DFT results

## In5GaP6 (C222)
LDA results
hole mass (harmonic mean over directions): 0.097 m_e